Simulation summary

According to DD-RSH-CAM+SOC, the magnesium cadmium zinc telluride Mg₂CdZnTe₄ in P-4m2 has a calculated energy band gap of 2.55 eV.
At the HSE06 level, ReAlPb in I4mm shows a V/N of 17.3 Å^3/atom.